DFT results

At the HSE06 level, Fr2PdH6 (Fm-3m) shows a volume of 21.7 A^3/atom.
At the HSE06+D3 level, HfS2Br2 (C2/m) shows a volume of 26.7 A^3/atom.
At the PET-OMat-S (machine-learned potential) level, Cr6RuPd (Pm-3) shows a volume of 12.5 A^3/atom.
According to BEEF-vdW, In2Ga2Te3S3 (Cm) has a volume of 29.7 A^3/atom.
According to r²SCAN+SOC, HfZrAu2 (P4mm) has a volume of 19.5 A^3/atom.
According to PET-OMat-S (machine-learned potential), Ta3VFe4P4 (Pm) has a volume of 12.4 A^3/atom.
According to PBEsol, rhombohedral BiAlO3 has a volume of 11.0 A^3/atom.
At the MACE-MPA-0 (machine-learned potential) level, HfVO4 (Pmmm) shows a volume of 11.6 A^3/atom.
At the rVV10 level, Te4AsP3S2 (Cm) shows a volume of 27.0 A^3/atom.
At the PET-OMat-S (machine-learned potential) level, SrPd2Al (R-3m) shows a volume of 22.6 A^3/atom.
At the PET-OMat-S (machine-learned potential) level, Ni5In (Cmmm) shows a volume of 12.2 A^3/atom.
According to PET-OMat-S (machine-learned potential), Ta2MoAl8Ni (P3m1) has a volume of 15.2 A^3/atom.
According to PET-OMat-S (machine-learned potential), Mo2CoNiGe2 (Pmc21) has a volume of 13.5 A^3/atom.
At the PET-OMat-S (machine-learned potential) level, Pb8SeS5Te2 (Fmm2) shows a volume of 30.0 A^3/atom.
According to PBEsol, wurtz-stannite AgCd2GaSe4 (Pmn21) has a volume of 26.3 A^3/atom.
According to rVV10, tungsten ditelluride (WTe2) (P-6m2) has a volume of 27.0 A^3/atom.